Calculated properties

PBEsol run on ZrMnFe (space group Imma) finished: calculated density = 8.11 g/cm3, total DOS at the Fermi energy = 0.90 per eV per atom
r2SCAN run on Bi6Mg3Te2Br8 (space group P-1) finished: calculated density = 5.96 g/cm3, ΔE vs. competing phases = 55 meV atom⁻¹, cohesive energy Ec = 2.72 eV/atom
r2SCAN run on SnGe2N4 (space group No. 82) finished: calculated density = 5.70 g/cm3, ΔE vs. competing phases = 178 meV atom⁻¹, cohesive energy Ec = 4.24 eV/atom
r2SCAN run on scrutinyite (PbO2) finished: calculated density = 9.66 g/cm3, ΔE vs. competing phases = -44 meV atom⁻¹, cohesive energy Ec = 3.80 eV/atom [expt.: density = 9.8 g/cm³ (α, columbite, X-ray density); PbO2 (P42/mnm): cohesive energy = 970.7 kJ/mol, or 3.354 eV per atom (298 K)]
r2SCAN run on NaRuSb (space group No. 129) finished: calculated density = 6.11 g/cm3, ΔE vs. competing phases = 34 meV atom⁻¹, cohesive energy Ec = 3.62 eV/atom, total DOS at the Fermi energy = 0.29 per eV per atom
r2SCAN run on Ti3FeB5 (space group No. 164) finished: calculated density = 4.88 g/cm3, ΔE vs. competing phases = 87 meV atom⁻¹, cohesive energy Ec = 6.40 eV/atom, total DOS at the Fermi energy = 0.25 per eV per atom
r2SCAN+rVV10 run on monoclinic Cu2SnS3 finished: calculated density = 4.80 g/cm3, ΔE vs. competing phases = 21 meV atom⁻¹, cohesive energy Ec = 3.92 eV/atom, total DOS at the Fermi energy = 0.01 per eV per atom [expt.: density = 4.708 g/cm³ (monoclinic, X-ray density)]
r2SCAN+D4 run on TiIF3 (space group No. 63) finished: calculated density = 3.50 g/cm3, ΔE vs. competing phases = 55 meV atom⁻¹
r2SCAN run on TlCr3S5 (space group No. 12) finished: calculated density = 4.99 g/cm3, ΔE vs. competing phases = -13 meV atom⁻¹, cohesive energy Ec = 4.02 eV/atom
r2SCAN+rVV10 run on Li2HgGeSe4 (space group No. 31) finished: calculated density = 5.14 g/cm3, ΔE vs. competing phases = -18 meV atom⁻¹, cohesive energy Ec = 3.10 eV/atom [expt.: density = 5.119 g/cm³ (orthorhombic, calculated from X-ray cell)]
r2SCAN+rVV10 run on TiSn2O4 (space group P21/c) finished: calculated density = 5.45 g/cm3, cohesive energy Ec = 5.56 eV/atom
PBE run on Zr2Fe3Si (space group No. 166) finished: calculated density = 7.26 g/cm3, ΔE vs. competing phases = 15 meV atom⁻¹, cohesive energy Ec = 5.81 eV/atom, total DOS at the Fermi energy = 0.50 per eV per atom
PBE run on Cu2HgO4 (space group No. 88) finished: calculated density = 8.00 g/cm3, cohesive energy Ec = 3.22 eV/atom
r2SCAN run on CsTlO2 (space group No. 15) finished: calculated density = 6.90 g/cm3, ΔE vs. competing phases = -15 meV atom⁻¹, cohesive energy Ec = 3.19 eV/atom
r2SCAN run on Li2Gd2InSn (space group No. 187) finished: calculated density = 6.43 g/cm3, ΔE vs. competing phases = 36 meV atom⁻¹, cohesive energy Ec = 3.36 eV/atom, total DOS at the Fermi energy = 0.43 per eV per atom
PBE run on AgMgVF6 (space group No. 74) finished: calculated density = 3.49 g/cm3, ΔE vs. competing phases = 112 meV atom⁻¹, cohesive energy Ec = 4.47 eV/atom, total DOS at the Fermi energy = 0.46 per eV per atom
r2SCAN run on Pt2BiSb (space group P-6m2) finished: calculated density = 13.61 g/cm3, ΔE vs. competing phases = 18 meV atom⁻¹, cohesive energy Ec = 4.39 eV/atom, total DOS at the Fermi energy = 0.46 per eV per atom
r2SCAN run on Ni3B (space group No. 62) finished: calculated density = 8.48 g/cm3, ΔE vs. competing phases = -13 meV atom⁻¹, cohesive energy Ec = 5.28 eV/atom, total DOS at the Fermi energy = 0.65 per eV per atom [expt.: density = 8.19 g/cm³ (X-ray)]
r2SCAN+rVV10 run on PbSnTe2 (space group No. 166) finished: calculated density = 7.31 g/cm3, ΔE vs. competing phases = 3 meV atom⁻¹, cohesive energy Ec = 3.28 eV/atom
r2SCAN+U run on Rb2WF6 (space group No. 164) finished: calculated density = 5.17 g/cm3, ΔE vs. competing phases = -35 meV atom⁻¹
r2SCAN run on Rh2TeS2 (space group No. 60) finished: calculated density = 7.37 g/cm3, ΔE vs. competing phases = 112 meV atom⁻¹, cohesive energy Ec = 4.27 eV/atom
r2SCAN run on MgAuGa (space group No. 189) finished: calculated density = 9.11 g/cm3, ΔE vs. competing phases = -34 meV atom⁻¹, cohesive energy Ec = 3.10 eV/atom, total DOS at the Fermi energy = 0.27 per eV per atom
PBE run on Pt3Bi2S2 (space group No. 199) finished: calculated density = 11.27 g/cm3, ΔE vs. competing phases = 15 meV atom⁻¹, cohesive energy Ec = 4.31 eV/atom, total DOS at the Fermi energy = 0.21 per eV per atom
r2SCAN run on RbClO4 (space group No. 137) finished: calculated density = 2.93 g/cm3, ΔE vs. competing phases = 49 meV atom⁻¹, cohesive energy Ec = 2.92 eV/atom [expt.: RbClO4 (orthorhombic, Pnma): density = 3.014 g/cm³ (single crystal)]
r2SCAN+U run on PbNi3O6 (space group No. 162) finished: calculated density = 6.70 g/cm3
r2SCAN run on Lu6MoSb2 (space group No. 189) finished: calculated density = 9.91 g/cm3, ΔE vs. competing phases = -44 meV atom⁻¹, cohesive energy Ec = 4.67 eV/atom, total DOS at the Fermi energy = 0.25 per eV per atom
r2SCAN+U run on Cr3WO8 (space group Immm) finished: calculated density = 6.36 g/cm3, ΔE vs. competing phases = 8 meV atom⁻¹, total DOS at the Fermi energy = 0.12 per eV per atom
r2SCAN run on ScF3 (space group No. 227), non-spin-polarized finished: calculated density = 2.10 g/cm3, cohesive energy Ec = 5.90 eV/atom [expt.: ScF3 (Pm-3m): cohesive energy = 5.86 eV per atom (heats of formation); ScF3 (rhombohedral): density = 2.5 g/cm³]
r2SCAN run on CoRhPd2Sn4 (space group Pm) finished: calculated density = 9.45 g/cm3, ΔE vs. competing phases = 76 meV atom⁻¹, cohesive energy Ec = 4.25 eV/atom, total DOS at the Fermi energy = 0.20 per eV per atom
r2SCAN+rVV10 run on RbAuSe (space group No. 67) finished: calculated density = 6.59 g/cm3, cohesive energy Ec = 3.17 eV/atom
r2SCAN run on ZrBi (space group No. 194) finished: calculated density = 9.10 g/cm3, ΔE vs. competing phases = 45 meV atom⁻¹, cohesive energy Ec = 4.42 eV/atom, total DOS at the Fermi energy = 0.58 per eV per atom
r2SCAN+rVV10 run on CsRbPa2S6 (space group No. 123) finished: calculated density = 5.00 g/cm3, ΔE vs. competing phases = 0 meV atom⁻¹, cohesive energy Ec = 5.20 eV/atom